Computed values

HSE06 run on MgPbSnSe₃ (P3m1, trigonal), (112̄0) slab, 8.3 Å film finished: VBM depth below vacuum = 5.17 eV
PBEsol run on YbGd₂In₃ (P3̄m1, trigonal) finished: cell volume per atom = 26.1 Å^3/atom
PBEsol run on Sr₄TiCoO₈ (Cmmm, orthorhombic), substitutional As impurity at the O site (As_{O}) (next to 1 Co), 1 in 16 finished: average DOS within approximately ±0.4 eV of the Fermi level = 0.396 states/eV per atom, spin polarization P close to the Fermi level = -21.69 %, net spin magnetic moment per cell = 0.963 μ_B, highest spin magnetic moment among all atomic sites = 0.285 μ_B
PET-MAD-S 1.6 (machine-learned potential) run on ZrNb₃Ta₂Au₄ (Amm2, orthorhombic) finished: transverse wave speed c_T in a polycrystalline solid = 1.956 km/s, Debye temperature Θ_D from the average sound velocity = 249.0 K
HSE06 run on Cu2Sb-type MnAlGe (P4/nmm, tetragonal), substitutional vanadium impurity at the Mn site, 1 in 8 (remark: doubtful: it includes the strain energy of another functional's geometry) finished: energy of substitution = -1.00 eV
HSE06 run on CuGa₂AsTe₂, (100) slab, about 10 Å thick (on the ordered crystal's own axes), with P for the outermost As finished: calculated smallest valence-to-conduction band gap at the same k-point = 0.421 eV
MACE-MPA-0 (machine-learned potential) run on NiIn₂ (Fddd, orthorhombic), (010) slab, 9.4 Å film finished: E_surf = 0.68 J m⁻²
OFR2 run on Sc10CoNi (P-1) finished: average DOS within approximately ±0.4 eV of the Fermi level = 1.267 states/eV per atom
HSE06 run on A15 Mo₃Ir, substitutional Hf impurity at the Mo site (Hf_{Mo}), 1 in 24 (remark: doubtful: it includes the strain energy of another functional's geometry) finished: energy of substitution = -0.81 eV
HSE06 run on SrRuPb₂O₆ (P2₁/c, monoclinic) finished: magnetization M = 0.20 μB/atom
r2SCAN run on HfTa2Rh3Zn6 (Cmm2) finished: ΔH_f = -0.33 eV atom⁻¹
r2SCAN run on Ba4Sr2Ca3 (C2/m), (100) surface, 9.4 Å film finished: mean NN distance = 4.079 Å, slab thickness d between the centres of the outermost atoms = 8.450 Å, minimum atomic pair distance r_min = 4.008 Å
PBEsol run on Ni₃Ag₅Au₄In₄ (P4̄3m, cubic) (remark: doubtful: two programs disagree under PBEsol) finished: real refractive index (193 nm) = 1.300
LDA run on Ir₂CoZn (I4̄m2, tetragonal), (100) slab, 9.2 Å film finished: magnetization M = 0.19 μB/atom
PBEsol run on Rh₂CoAl (Fm3̄m, cubic) finished: C12 = 195.4 GPa, C44 = 120.2 GPa, highest spin magnetic moment among all atomic sites = 1.982 μ_B, Hill-averaged Poisson ratio = 0.340, aggregate compressional wave velocity V_P = 5.934 km/s, transverse wave speed c_T in a polycrystalline solid = 2.924 km/s
HISS run on Sc4TiN4 (I4/m), (100) surface, 10.4 Å film finished: calculated bandgap energy = 0.00 eV
vdW-DF3-opt1 run on Zr4AuIn3 (P4/mmm) (remark: doubtful: it includes the strain energy of another functional's geometry) finished: ΔH_f = -0.42 eV atom⁻¹
LDA run on PdTi2Ge2 (P4/mbm), (100) surface, 12.8 Å film (remark: doubtful: it includes the strain energy of another functional's geometry) finished: E_surf = 2.09 J m⁻²
HSE06 run on RuCo₂Al (Fm3̄m, cubic), (110) slab, 8.2 Å film (remark: doubtful) finished: electron work function = 4.88 eV
PET-OMat-S (machine-learned potential) run on ReMoAu₁₀ (Imm2, orthorhombic) finished: ΔH_f = 0.28 eV atom⁻¹
HSE06 run on Zr₂TiAu (P4/mmm, tetragonal), (110) slab, 4.4 Å film finished: electron work function = 3.96 eV
SCAN0 run on Be₃CdS₄ (P4̄3m, cubic) finished: cell volume per atom = 16.7 Å^3/atom
LDA run on Mn₇Fe (Fm3̄m, cubic), neutral Fe vacancy (V_{Fe}), 32-atom cell, Mn-rich (remark: doubtful) finished: defect formation energy = 2.65 eV
PBEsol run on HfTiAsP (P63mc), neutral As vacancy, 32-atom cell, from the pure elements finished: defect formation energy = 3.61 eV